## ordered Ga<sub>0.6</sub>Al<sub>0.4</sub>As<sub>0.2</sub>Sb<sub>0.8</sub> (space group Imm2)
PBEsol results
remark: doubtful: the gap is so narrow that the bands may be inverted
directionally averaged hole effective mass (harmonic mean): 0.066 m₀

## Mg<sub>2</sub>GeO<sub>4</sub> (space group I-42d)
PBEsol results
remark: doubtful
directionally averaged hole effective mass (harmonic mean): 3.086 m₀